DFT results

Calculations on NiY2SiO6 [R-3] with SCAN yield a net moment of 0.2 μB/atom. With DFT-HSE06, we obtain for ZnIn3AsS4 [P1] a lowest optical phonon at the zone centre (negative if imaginary) of 69.67 cm⁻¹. Calculations on Ti3AgN2 [P6_3/mmc, No. 194] with DFT-HSE06 (remark: doubtful: the average over energy may be far from the value at the Fermi level itself, and can even change the other way) yield a density of states within about 0.4 eV of the Fermi level of 0.453 states/eV per atom. Calculations on CdZn2Se2Te [P3m1] with DFT-HSE06 yield a density of 5.431 g/cm³, a mean distance to the nearest neighbour of 2.550 Å, a lattice constant a of 4.217 Å, a lattice constant c of 10.50 Å and a mean distance from the Cd site to its 4 nearest neighbours of 2.720 Å. With DFT-PBEsol, we obtain for TaPdGeSi [Pmn2_1, No. 31] an elastic Debye temperature of 293.4 K. With HSE06+D3, we obtain for Nb2W2O11 [R-3m] a volume of 16 Å³/atom. Calculations on Co2Si [P-62m, No. 189] with DFT-PBEsol (remark: without LO-TO splitting) yield a top optical phonon of 517 cm-1. Calculations on AgSbS [C2/m, No. 12] (at 1.5 gigapascals) with DFT-HSE06 (remark: doubtful: this method may have relaxed the cell to another structure than the given one) yield a calculated band gap of 0.6 eV. With PET-OMAD-S+D3(BJ) (machine-learned potential), we obtain for Ga5Al2P3Sb4 [R3m, No. 160] a volume of 24 Å³/atom. Calculations on Ba2TlIO6 [R3, No. 146] (at the lattice parameters of Sr2TlIO6) with r2SCAN+D3(BJ) (remark: without LO-TO splitting) yield a top optical phonon of 645 cm-1. With DFT-r2SCAN, we obtain for C3GeSi6 [R3m, No. 160] an energy of formation of 0.3 eV/atom. With DFT-r2SCAN, we obtain for Pb5S4Te [R-3m, No. 166] (+2% biaxial (11-20) strain at constant perpendicular cell length) a lowest optical phonon at the zone centre (negative if imaginary) of -59.26 cm⁻¹. Calculations on TiWS2Te2 [P-6m2] with DFT-HSE06 yield a calculated band gap of 0.0 eV. With DFT-HSE06, we obtain for Au5Al3 [Cmmm, No. 65] (remark: without LO-TO splitting) a top optical phonon of 283 cm-1. Calculations on Zr2S [P6_3/mmc, No. 194] (uniaxial strain ε = -0.75% along [0001]) with DFT-PBEsol yield a volume of 20 Å³/atom. With rVV10, we obtain for CeOHI [R-3m] a lowest optical phonon at the zone centre (negative if imaginary) of 45.58 cm⁻¹. Calculations on IrIn6 [P4/mmm, No. 123] with PET-OMAD-S (machine-learned potential) yield a lowest optical phonon at the zone centre (negative if imaginary) of 37.01 cm⁻¹. With DFT (LDA), we obtain for HfAgZn2 [Fm-3m] a lowest optical phonon at the zone centre (negative if imaginary) of 132.2 cm⁻¹. With DFT (LDA), we obtain for LuInGa2N4 [P3m1, No. 156] a hole mass (harmonic mean over directions) of 0.708 m_e. Calculations on Na3VS3Se [R3m, No. 160] with DFT-r2SCAN yield a lowest optical phonon at the zone centre (negative if imaginary) of 39.59 cm⁻¹. With DFT-PBEsol, we obtain for Na2Zn2GeSn [P-6m2, No. 187] a bulk modulus of 37 GPa. Calculations on SrCaCl4 [P4/mmm] (1 + 1 superlattice) with DFT-r2SCAN yield an energy of formation of -2.8 eV/atom. Calculations on TaZn [P4/mmm] with DFT-PBEsol yield a bulk modulus of 173 GPa. Calculations on Ti2TaAl3 [Cmmm, No. 65] with PBEsol+DMFT yield a calculated band gap of 0.0 eV. Calculations on MgCu2SiTe4 [I-42m, No. 121] with DFT-PBEsol (remark: doubtful) yield a static permittivity of 13. Calculations on AuPbTeF [P4/nmm] (at 6 GPa) with DFT-r2SCAN yield a volume of 21 Å³/atom. Calculations on WNbMo4 [P-3m1, No. 164] with DFT (LDA) yield a volume of 16 Å³/atom. Calculations on Lu2OSeF2 [R-3m, No. 166] (biaxially strained by -2% in the (11-20) plane) with DFT-PBEsol yield an energy relative to the unstrained cell of 7.851 meV/atom and a mean in-plane stress, positive in tension of -4.531 GPa. With WC, we obtain for gamma''-NbNi3 a density of states within about 0.4 eV of the Fermi level of 0.531 states/eV per atom. Calculations on Cd3STe2 [Imm2, No. 44] with Stillinger-Weber (force field) (remark: without LO-TO splitting) yield a top optical phonon of 350 cm-1. Calculations on CsAlF4 [P4/mmm, No. 123] (at the lattice parameters of RbAlF4) with BEEF-vdW (remark: without LO-TO splitting) yield a top optical phonon of 676 cm-1. Calculations on Tl2SnPbS3 [Cm, No. 8] with DFT-r2SCAN (remark: without LO-TO splitting) yield a top optical phonon of 260 cm-1.